When the reactant complex (RC) of AlH(CH$_3$)$_2$ + CH$_3$CH(CH$_3$)OH → AlH(CH$_3$CH(CH$_3$)O)(CH$_3$) + CH$_4$, a gas-phase protolysis (singlet spin state) is calculated with ωB97M-V//ωB97X-D3(BJ) (remark: not checked against measurements), the enthalpy at 298 K relative to the separated reactants is -89.4 kJ/mol.
We ran r2SCAN meta-GGA on antipolar orthorhombic Pbca Hf$_{0.5}$Zr$_{0.5}$O$_2$ with a zinc cation fraction of 3.12% and a compensating oxygen-vacancy concentration of 1.56% of O sites (in-plane lattice fixed to the polar phase's (111) plane at 0% biaxial strain, most stable orientation of this phase, one Zr$_{16}$Hf$_{15}$ZnO$_{63}$ special quasirandom structure) (remark: not checked against measurements) and found that its energy relative to the polar Pca21 film is -6.7 meV per formula unit.
We ran RPBE//rev-vdW-DF2 on the Cl adatom on Si-terminated tetragonal WSi$_2$(112) at an initial F coverage of 16.9 nm⁻² (surface cell area 1.24 nm²) (remark: the same calculation in rev-vdW-DF2 missed its lab check on clean surfaces; the surface itself rearranges; the layer rearranges into a higher form than its reference, and a lower one may exist; the layer has a lower arrangement that the search missed; may include a further rebuilding of the surface) and found that its adsorption energy (negative if bound) is -2.10 eV and its change in adsorption energy from the clean surface (positive if weaker) is 1.39 eV.
When a $\mathrm{Au_{i}}$ center in wurtzite GaN [P6$_3$mc, no. 186] (charge 0, spin 1/2, about C1 symmetry, nucleus: Ga with 2 N at 1.90 to 1.91 Å, 1 Au at 2.29 Å and 3 Ga at 2.50 to 2.72 Å, part of the defect and with the most spin) is calculated with HSE06 hybrid DFT (remark: the isotropic part lacks core polarization), the isotropic ⁶⁹Ga hyperfine coupling a is 2982 MHz and the axial ⁶⁹Ga hyperfine coupling b (A∥ = a + 2b) is 91.4 MHz.
When the Al-for-Si substitution in the near-interface region of SiO$_2$ on polar-oriented 4H-SiC (1.3 Å into the amorphous SiO2 from interface 2, the C face, (000-1), of 4H-SiC against SiO2, at a site bonded to 1 C + 3 O) is calculated with HSE06 hybrid DFT (remark: one site in one model; this method missed its lab check), the vertical level above valence band of 4H-SiC (charge 0 to -1) is 1.21 eV, the relaxation energy after the vertical transition (charge 0 to -1) is 0.85 eV and the mass-weighted displacement ΔQ between the charge states (0/-1) is 1.9 amu^½ Å.
When H$_2$O* decomposition to OH* and H* on the (10$\bar{1}$5) face of ruthenium carrying 1.8 acetylacetonate groups per square nanometer (1.69 nm² cell, acac: acetylacetonate) is calculated with rev-vdW-DF2, the magnitude of the transition state's imaginary frequency (rigid slab) is 1030 cm-1, the net Bader charge on the adsorbate in the transition state is -0.29 e and the zero-point correction to the forward barrier is -0.20 eV.
We ran ωB97M-V//ωB97X-D3(BJ) on the gas-phase reaction Si(CH$_3$)$_4$ + N$_2$H$_4$ → Si(CH$_3$)$_3$(NHNH$_2$) + CH$_4$ (remark: this method missed its lab check on activation energies) and found that its activation enthalpy at 298 K (from separated reactants, singlet path) is 206.7 kJ/mol.
When a-Si$_3$N$_4$ with F and NH in a rearranged structure, after HF adsorption at 5.2 per nm² (1.16 nm² surface cell) is calculated with r²SCAN+rVV10 (remark: a rebuilt layer, which a real surface needn't reach; from a provisional projection; one patch of a glass that a learned potential made), the mean H-N ICOHP (added H bonded to 1 N) is -8.76 eV and the mean H-N bond order ICOBI (added H bonded to 1 N) is 0.81.
We ran ωB97M-V//ωB97X-D3(BJ) on the gas-phase oxidative addition Ru(acac)2(CO) + CH3CH2I → Ru(C2H5)(acac)2I(CO) (acac: acetylacetonate) (remark: this method missed its lab check on activation energies; part of the path wasn't followed, so the barrier may be higher; backside and radical paths weren't searched) and found that its activation enthalpy at 298 K (from separated reactants, singlet path) is 85.9 kJ/mol.
When the removal of one surface atom as CCl4(g) on HCl/4H-SiC(11$\bar{2}$0) at 11.2 HCl nm⁻², from the clean surface (1.07 nm² surface cell) is calculated with rev-vdW-DF2//r²SCAN+rVV10 (remark: not checked against measurements; a rebuilt layer, which a real surface needn't reach; an upper bound), the removal energy (at the easiest site found, with any ligands taken from the surface) is 8.00 eV.
We ran r²SCAN on r²SCAN+rVV10 geometries on one H2O molecule in LaAlO$_3$ (amorphous) (lowest-energy interstitial site of one cell, centre 2.4 Å from the nearest pristine host atom, shortest contact with the host H···O 1.48 Å) (remark: not checked against measurements; a learned potential made the glass; for the intact gas, which may also react with the glass) and found that its solution energy (from the free gas, negative if bound) is -0.46 eV.
When chromium diffusing interstitially in anatase TiO$_2$ [I4$_1$/amd, no. 141] (path: the lowest for long-range travel, charge +3) is calculated with DFT (PBEsol) (remark: a rival form or path lies close; not checked against measurements), the migration volume (positive if pressure raises the barrier) is -0.2 Å³.
We ran PBEsol on HSE06 geometries on the ($\mathrm{Ca_{Y}}$ + $\mathrm{Ge_{Y}}$) complex in cubic Y$_2$O$_3$ [Ia$\bar{3}$, no. 206] (charge +1, spin 1/2, on the Y site with 6 O at a mean 2.28 Å and the Y site with 6 O at a mean 2.28 Å, about C1 symmetry, nucleus: Y with 6 O at 2.24 to 2.36 Å, 4.95 Å from the atom with the most spin) (remark: the isotropic part lacks core polarization) and found that its isotropic ⁸⁹Y hyperfine coupling a is 0.22 MHz and its axial ⁸⁹Y hyperfine coupling b (A∥ = a + 2b) is -1.11 MHz.
We ran PBEsol on HSE06 geometries on Re on Ti's site in tetragonal SrTiO3 [I4/mcm] (charge 0, spin 3/2, about C4h symmetry, nucleus: Re with 6 O at 1.99 Å, part of the defect and with the most spin) (remark: some of the distortion may be the host's own) and found that its net spin on the atom (in its Voronoi cell) is 1.466 electrons.
When the gas-phase dissociative electron attachment e⁻ + Ti(C5Me5)H3 → Ti(C5Me5)H2⁻ + H is calculated with PBE0-D3(BJ)//ωB97X-D3(BJ) (remark: not checked against measurements), the thermochemical threshold energy at 0 K is 1.54 eV.
When the ($\mathrm{Be_{Ga}}$ + $\mathrm{Hf_{Ga}}$) complex in beta-Ga$_2$O$_3$ (charge +1, spin 1/2, on the Ga site with 4 O at a mean 1.84 Å and the Ga site with 6 O at a mean 2.00 Å, about C1 symmetry, nucleus: Ga with 6 O at 1.92 to 2.11 Å, 2.11 Å from the atom with the most spin) is calculated with r²SCAN on HSE06 geometries, the quadrupole coupling eQVzz/h of ⁶⁹Ga is 20.1 MHz and the net spin on the atom (in its Voronoi cell) is -0.007 electrons.
When the gas-phase dissociative electron attachment e⁻ + LaCl3(CO) → LaCl2(CO)⁻ + Cl is calculated with CCSD(T)//ωB97X-D3(BJ) (remark: not checked against measurements), the thermochemical threshold energy at 0 K is 3.73 eV.
When a $\mathrm{Cr_{Al}}$ center in cubic ordered Ga$_{0.75}$Al$_{0.25}$P [P$\bar{4}$3m, no. 215] (ordered phase of the alloy) is calculated with r²SCAN with HSE06 band edges (remark: less sure for a partly filled d or f shell; a charge may not be stable; this method missed its lab check), the transition level above valence band (-1/-2) is 1.99 eV and the transition level below conduction band (-1/-2) is 0.29 eV.
When the gas-phase ion-pair formation e⁻ + YH(NEtMe)2 → YH(NEtMe)⁻ + NEtMe⁺ (rearranged) + e⁻ is calculated with PBE0-D3(BJ)//ωB97X-D3(BJ) (remark: not checked against measurements), the thermochemical threshold energy at 0 K is 8.18 eV.
When a Ga atom (bonded to 4 O; 3.76 Å from the defect) at interstitial H (charge +1; as a hydroxyl; nearest metals Ga at 2.4 Å, In at 2.8 Å, Ga at 2.8 Å, In at 3.0 Å and Ga at 3.1 Å) in amorphous In-Ga-O with In:Ga = 1:2 is calculated with HSE06 on r²SCAN geometries (remark: such values missed their lab check; a learned potential made the glass), the quadrupole coupling C_Q of ⁷¹Ga is 13.3 MHz.
We ran r2SCAN meta-GGA on a regular Hf-O bond near the interface of HfO2 on In-terminated InAs(001) (3.2 Å into the amorphous HfO2 from interface 1, the upper cation-terminated (001) face of InAs against HfO2, total charge 0, reaction: among the atoms of Hf-O + H2, a step that breaks In-O, In-O, O-Hf, O-Hf, Hf-O and H-H and forms In-O, In-H, O-Hf, O-H, O-Hf, Hf-O and Hf-O) (remark: one path at one site in one model; a more direct path may be much lower; only H's modes are counted; not checked against measurements) and found that its zero-point correction to the forward barrier (with hydrogen) is -0.056 eV, its zero-point correction to the forward barrier (with deuterium) is -0.039 eV, its zero-point correction to the reverse barrier (with hydrogen) is -0.108 eV, its zero-point correction to the reverse barrier (with deuterium) is -0.077 eV, its zero-point correction to the reaction energy (with hydrogen) is 0.053 eV and its zero-point correction to the reaction energy (with deuterium) is 0.037 eV.
When chlorine-doped cubic SrTiO$_3$ (space group Pm-3m), 4.17% O-site substitution, 2.1×10²¹ cm⁻³ (periodic charge-neutral doping, pristine r2SCAN lattice constants, SOC not included) is calculated with TASK on r²SCAN geometries (remark: not checked against measurements; forms that distort the whole host were lower), the shift of the valence band edge on doping (aligned at the host's cores) is -0.063 eV, the spectral weight kept by the valence band edge is 96 %, the share of the valence band edge on Cl is 3.2 %, the shift of the conduction band edge on doping (aligned at the host's cores) is 0.072 eV, the spectral weight kept by the conduction band edge is 86 % and the share of the conduction band edge on Cl is 1.0 %.
When a $\mathrm{As_{Zn}}$ center in cubic ordered Mg$_{0.25}$Zn$_{0.75}$Se [P$\bar{4}$3m, no. 215] (ordered phase of the alloy) is calculated with r²SCAN with HSE06 band edges, the zero phonon line (hole capture at charge 0) is 1.75 eV, the relaxation energy (hole capture at charge 0) is 0.88 eV, the mean phonon energy (hole capture at charge 0) is 15 meV, the lower bound on the Huang Rhys factor (hole capture at charge 0) is 57.9, the classical barrier to nonradiative capture (hole capture at charge 0) is 0.21 eV and the emission width at 300 K (hole capture at charge 0) is 0.51 eV.
We ran ωB97M-V/SMD//B3LYP-D4 on the intermediate in the aqueous cleavage of the Si-C bond of SiF3-CH3 (a cluster model of a low-k organosilicate) by water (1 further explicit water, in pure water, associative path; at this point: adduct) and found that its Si-O Wiberg bond order (new bond) is 0.33.